DFT results

formula & symmetry & system & method & remark & result \\
\hline
wurtzite GaN & P6$_{3}$mc, #186 & chromium replacing gallium ($\mathrm{Cr_{Ga}}$), charge +1, spin 1, about C3v symmetry, nucleus: Ga with 4 N at 1.94 to 1.95 Å, 5.52 Å from the atom with the most spin, mean of 3 alike & r2SCAN on HSE06 geometries & the isotropic part lacks core polarization; in a test radical the isotropic part was over 25% off the all-electron value & isotropic hyperfine parameter a(⁶⁹Ga) 1.23 MHz; Ga-69 dipolar hyperfine constant A$_{dip}$ (A∥ = A$_{iso}$ + 2A_dip) 0.12 MHz \\
AlN(10-10), with one OH on each top Al and one H on each top N, after adsorbing 6.5 HF per nm² & - & removal of one surface atom as AlF3(g), 0.93 nm² cell & rev-vdW-DF2//r2SCAN+rVV10 & not checked against measurements; a rebuilt layer, which a real surface needn't reach; an upper bound; the starting surface has a lower form & lowest removal energy found among the sites, with any ligands supplied by the surface 3.52 eV \\
α-Al$_{2}$O$_{3}$ & - & vacancy–silicon complex ($\mathrm{V_{Al}}$–$\mathrm{Si_{Al}}$), charge 0, spin 1, about C1 symmetry, nucleus: Al with 6 O at 1.80 to 2.07 Å, 1.94 Å from the atom with the most spin, mean of 2 alike & HSE06 hybrid DFT & - & e²qQ/h of ²⁷Al 2.36 MHz; η 0.62; net spin within the atom's Voronoi cell -0.006 electrons; local s-channel spin population (PAW-sphere projection) -0.002 electrons; integrated p spin density inside the atomic PAW sphere -0.003 electrons; d-orbital spin population in the atom's PAW sphere -0.001 electrons \\
amorphous InGaZnO_x (In/Ga/Zn molar ratio 1/1/4) & - & Zn atom (neighbours O at 1.92, 1.96 and 1.98 Å; H at 1.68 Å; nearest metal Zn at 2.89 Å; 1.68 Å from the defect) at an O vacancy holding one H (charge -1; as H on metal; the missing O was bonded to 1 In and 2 Zn; nearest metals Zn at 1.9 Å, Zn at 1.9 Å, In at 2.5 Å, Zn at 3.0 Å and Ga at 3.1 Å) & HSE06 ΔSCF on r2SCAN geometries & not checked against measurements; a learned potential made the glass; metals trap two of the electrons, and in HSE06 such forms are almost never as stable as charge +1; includes a lasting rearrangement of the glass; without the cell's charged background, about 0.2 eV higher per unit of positive charge & Zn 2p core-level shift (CLS) from the mean Zn binding energy in the pristine film 0.10 eV \\